Simulation summary

a mean-field microkinetic model on RPBE//rev-vdW-DF2 (worse than guessing on published processes) run on thermal ALD of MoSi2 on Mo/Si-terminated tetragonal MoSi2(110) from Mo(N(CH3)2)4, then SiH3Cl, doses: 10 Pa for 2 s then 100 Pa for 10 s, with 5 s purges (remark: this model missed its lab check; growth from the precursor alone may be false; the model has no sink for the precursor's carbon, so any that stays limits growth; some by-products' volatility is assumed; saturation is unsure, as dense layers rebuild the surface; no growth of MoSi2; that may be false, as this functional puts deposition too far uphill) finished: net growth per cycle of molybdenum at a deposition temperature of 400 °C = 0.00 atoms/nm², net growth per cycle of silicon at a deposition temperature of 400 °C = 0.00 atoms/nm²